DFT results

Compound  Space group  Case  Functional  Remark  Result
orthorhombic Ti₃Ir₂Si₃  #63  Ag-on-Ir substitution, 1 out of 12  BEEF-vdW  -  DOS within ~0.4 eV of E_F 0.670 states/eV per atom
orthorhombic Ba₂AgO₃  #71  N-on-O substitution (next to 2 Ag), 1 out of 15  r2SCAN meta-GGA  -  DOS within ~0.4 eV of E_F 0.150 states/eV per atom
cubic Ni₆In₂N  #225  neutral In vacancy defect, periodic cell with 36 atoms  mBEEF  doubtful: the average over energy may be far from the value at the Fermi level itself, and can even change the other way  DOS within ~0.4 eV of E_F 0.598 states/eV per atom
trigonal CoAu₂In₂  #156  -  r2SCAN meta-GGA  -  DOS within ~0.4 eV of E_F 0.514 states/eV per atom; spin polarization near E_F -39.41 %; highest spin moment of any atom 1.734 Bohr magnetons
orthorhombic WPd₄Au  #47  Li-on-Pd substitution (next to 4 Au, 7 Pd and 1 W), 1 out of 24  r2SCAN+rVV10  -  DOS within ~0.4 eV of E_F 0.535 states/eV per atom
tetragonal ordered Sr₀.₇₅Ca₀.₂₅Ag  #123  Cd-on-Ag substitution, 1 out of 16  r2SCAN meta-GGA  -  DOS within ~0.4 eV of E_F 0.686 states/eV per atom
monoclinic HfNbSeTe₃  #6  neutral Nb vacancy defect, periodic cell with 24 atoms  rVV10  -  DOS within ~0.4 eV of E_F 0.531 states/eV per atom
trigonal ordered Hf₀.₂₅Zr₀.₅Ti₀.₂₅N  #156  neutral N vacancy defect (next to 3 Hf and 3 Zr), periodic cell with 32 atoms  r2SCAN+rVV10  -  DOS within ~0.4 eV of E_F 0.329 states/eV per atom
V7Rh  I4/mmm  -  DFT-LDA  -  DOS within ~0.4 eV of E_F 1.009 states/eV per atom
TiO  P-62m  Na substituting for Ti (6-fold site), 1 in 18  r2SCAN meta-GGA  -  DOS within ~0.4 eV of E_F 0.219 states/eV per atom
triclinic ordered PtSe₁.₅S₀.₁Te₀.₄  #1  -  r2SCAN+D3(BJ)  -  DOS within ~0.4 eV of E_F 0.250 states/eV per atom
orthorhombic TaRuP  #62  Cr-on-Ru substitution, 1 out of 8  r2SCAN meta-GGA  -  DOS within ~0.4 eV of E_F 0.426 states/eV per atom
TaMoN  P4/nmm  B substituting for N, 1 in 8  DFT (PBEsol)  -  DOS within ~0.4 eV of E_F 0.308 states/eV per atom
monoclinic Hf₂Pd₂Te₇Cl  #8  two solute atoms far from each other  r2SCAN+rVV10  -  DOS within ~0.4 eV of E_F 0.373 states/eV per atom; binding energy E_b of the defect pair (negative for attraction) -0.502 eV
cubic Ti₃Te  #223  -  optB88-vdW  -  DOS within ~0.4 eV of E_F 1.400 states/eV per atom
rhombohedral AISe  #166  Zn-on-In substitution, 25% Zn substitution  HSE06 hybrid DFT  -  DOS within ~0.4 eV of E_F 0.280 states/eV per atom
La4Rh  I41/amd  -  rev-vdW-DF2  -  DOS within ~0.4 eV of E_F 1.179 states/eV per atom
tetragonal VCuZn₆  #123  neutral Zn on the vanadium site, periodic cell with 32 atoms  r2SCAN meta-GGA  doubtful  DOS within ~0.4 eV of E_F 0.322 states/eV per atom; spin polarization near E_F 16.80 %; cell spin magnetic moment 2.218 Bohr magnetons; highest spin moment of any atom 1.843 Bohr magnetons
TaNb6C2N5  P-6m2  O substituting for N (site 1 of 3), 6.67% O  DFT (PBEsol)  -  DOS within ~0.4 eV of E_F 0.335 states/eV per atom
tetragonal V₃Mo₂Rh  #123  neutral Mo vacancy defect, periodic cell with 24 atoms  HSE06 hybrid DFT  -  DOS within ~0.4 eV of E_F 0.587 states/eV per atom
monoclinic PdNiGe₂  #11  -  HISS  -  DOS within ~0.4 eV of E_F 0.225 states/eV per atom
cubic NbCo₂  #227  Cr-on-Nb substitution, 1 out of 8  HSEsol  -  DOS within ~0.4 eV of E_F 0.521 states/eV per atom; spin polarization near E_F -0.13 %; highest spin moment of any atom 3.554 Bohr magnetons
beta-zirconium monosilicide  -  -  DFT-LDA  -  DOS within ~0.4 eV of E_F 0.347 states/eV per atom
orthorhombic FeAl₆  #63  Cd-on-Al substitution (site 1 of 3), 1 out of 24  DFT-LDA  -  DOS within ~0.4 eV of E_F 0.336 states/eV per atom